* tetragonal KMg$_{4}$SbBi$_{2}$ in P4/mmm, No. 123: PBEsol+D3(BJ) lowest Γ-point phonon frequency excluding acoustic modes (imaginary reported as negative) 44.47 cm^-1
* monoclinic copper mercury indium telluride CuHg$_{2}$InTe$_{4}$ in Cm, No. 8, biaxially strained by +3.6% in the (010) plane, cell otherwise fixed: MACE-MPA-0 (machine-learned potential) lowest Γ-point phonon frequency excluding acoustic modes (imaginary reported as negative) 20.66 cm^-1
* cubic tantalum iridium silicide TaIrSi in F$\bar{4}$3m, No. 216, -4.5% strain along [111], no Poisson relaxation: PET-MAD-S 1.6 (machine-learned potential) lowest Γ-point phonon frequency excluding acoustic modes (imaginary reported as negative) 215.0 cm^-1
* Li2AcInSe3S in Cm: PET-OMat-S+D3(BJ) (machine-learned potential) lowest Γ-point phonon frequency excluding acoustic modes (imaginary reported as negative) 66.76 cm^-1
* trigonal Sr$_{3}$Se$_{2}$Te in P$\bar{3}$m1, No. 164: PBEsol lowest Γ-point phonon frequency excluding acoustic modes (imaginary reported as negative) 71.43 cm^-1, average ε$_{∞}$ 5.758, directionally averaged lattice thermal conductivity κ$_{L}$ at room temperature 6.795 W/(m·K), in-plane (⊥ c) lattice thermal conductivity at room temperature 6.631 W/(m·K), c-axis component of the lattice thermal conductivity tensor at room temperature 7.120 W/(m·K), directionally averaged lattice thermal conductivity at room temperature without isotope scattering 7.029 W/(m·K)
* rhombohedral magnesium yttrium tin oxide MgY$_{2}$SnO$_{6}$ in R$\bar{3}$, No. 148: PBEsol lowest Γ-point phonon frequency excluding acoustic modes (imaginary reported as negative) 149.4 cm^-1, average ε$_{∞}$ 4.111, n$_{avg}$ (long-wavelength limit, mean over directions) 2.028, n$_{e}$ − n$_{o}$ -0.025
* tetragonal barium arsenide Ba$_{2}$As in I4/mmm, No. 139, ε$_{biax}$ = -1.5% in the (100) plane: MACE-MPA-0 (machine-learned potential) lowest Γ-point phonon frequency excluding acoustic modes (imaginary reported as negative) 29.81 cm^-1
* cubic Ba-Pt-Cd compound BaPt$_{4}$Cd in F$\bar{4}$3m, No. 216, keeping the BaPt$_{4}$In lattice: PET-OMat-S (machine-learned potential) lowest Γ-point phonon frequency excluding acoustic modes (imaginary reported as negative) 55.32 cm^-1
* trigonal tantalum chromium carbide TaCrC in P3m1, No. 156, biaxially strained by +1.5% in the (11$\bar{2}$0) plane, cell otherwise fixed: PBEsol lowest Γ-point phonon frequency excluding acoustic modes (imaginary reported as negative) 192.4 cm^-1
* R-Nb$_{2}$O$_{5}$, +5.4% shear, axes [010] and [001]: PBEsol lowest Γ-point phonon frequency excluding acoustic modes (imaginary reported as negative) 118.5 cm^-1, average ε$_{∞}$ 5.251, n$_{avg}$ (long-wavelength limit, mean over directions) 2.292; vs measured: unstrained Nb2O5 (B, C2/c): refractive index = 2.64 (at 632.8 nm)
* rhombohedral Sc$_{2}$Si$_{3}$Ge in R$\bar{3}$m, No. 166: HISS lowest Γ-point phonon frequency excluding acoustic modes (imaginary reported as negative) 82.88 cm^-1
* orthorhombic Mo-Ru compound Mo$_{3}$Ru in Immm, No. 71: SevenNet-l3i5 (machine-learned potential) lowest Γ-point phonon frequency excluding acoustic modes (imaginary reported as negative) 93.45 cm^-1
* Zn6S2Se3Te in P3m1: PBEsol lowest Γ-point phonon frequency excluding acoustic modes (imaginary reported as negative) 30.07 cm^-1, directionally averaged lattice thermal conductivity κ$_{L}$ at room temperature 9.756 W/(m·K), in-plane (⊥ c) lattice thermal conductivity at room temperature 10.84 W/(m·K), directionally averaged lattice thermal conductivity at room temperature without isotope scattering 10.13 W/(m·K)
* cubic lithium zirconium rhodium silicide LiZrRhSi in F$\bar{4}$3m, No. 216: LDA lowest Γ-point phonon frequency excluding acoustic modes (imaginary reported as negative) 215.8 cm^-1
* ceria (CeO$_{2}$), -1.5% [001] uniaxial strain: PBEsol lowest Γ-point phonon frequency excluding acoustic modes (imaginary reported as negative) 285.5 cm^-1
* orthorhombic Fe-Al compound FeAl in Imma, No. 74: r²SCAN lowest Γ-point phonon frequency excluding acoustic modes (imaginary reported as negative) 116.5 cm^-1
* trigonal MoWS$_{3}$Se in P3m1, No. 156, +2.4% [0001] uniaxial strain: r2SCAN+D3(BJ) lowest Γ-point phonon frequency excluding acoustic modes (imaginary reported as negative) 23.97 cm^-1
* orthorhombic strontium copper oxide SrCu$_{3}$O$_{4}$ in Cmmm, No. 65, -0.5% [010] uniaxial strain: r²SCAN lowest Γ-point phonon frequency excluding acoustic modes (imaginary reported as negative) 122.5 cm^-1
* trigonal YLaCN$_{2}$O$_{2}$ in P3m1, No. 156: r²SCAN lowest Γ-point phonon frequency excluding acoustic modes (imaginary reported as negative) 104.2 cm^-1, directionally averaged lattice thermal conductivity κ$_{L}$ at room temperature 4.477 W/(m·K), in-plane (⊥ c) lattice thermal conductivity at room temperature 5.478 W/(m·K), c-axis component of the lattice thermal conductivity tensor at room temperature 2.476 W/(m·K), directionally averaged lattice thermal conductivity at room temperature without isotope scattering 4.477 W/(m·K)
* Na2CuTaS4 in I-42m: PBEsol lowest Γ-point phonon frequency excluding acoustic modes (imaginary reported as negative) 63.78 cm^-1, average ε$_{∞}$ 5.805, n$_{avg}$ (long-wavelength limit, mean over directions) 2.409
* monoclinic ZnTeO$_{4}$ in P2/c, No. 13, biaxially strained by +3.6% in the (010) plane, cell otherwise fixed: PBEsol lowest Γ-point phonon frequency excluding acoustic modes (imaginary reported as negative) 85.70 cm^-1
* cubic beryllium zinc telluride BeZn$_{3}$Te$_{4}$ in P$\bar{4}$3m, No. 215, ε$_{biax}$ = -1.5% in the (001) plane: r²SCAN (remark: doubtful: two programs disagree under PBEsol) lowest Γ-point phonon frequency excluding acoustic modes (imaginary reported as negative) 59.03 cm^-1
* CdZn7Se2Te6 in Pmm2: r²SCAN lowest Γ-point phonon frequency excluding acoustic modes (imaginary reported as negative) 32.31 cm^-1, average ε$_{∞}$ 7.556, n$_{avg}$ (long-wavelength limit, mean over directions) 2.749
* tetragonal gold magnesium zinc arsenide Au$_{2}$MgZnAs$_{2}$ in P$\bar{4}$m2, No. 115: PET-OMat-S (machine-learned potential) (remark: doubtful: it relaxed to a cell whose proportions differ from the given one's by over 8%) lowest Γ-point phonon frequency excluding acoustic modes (imaginary reported as negative) -54.94 cm^-1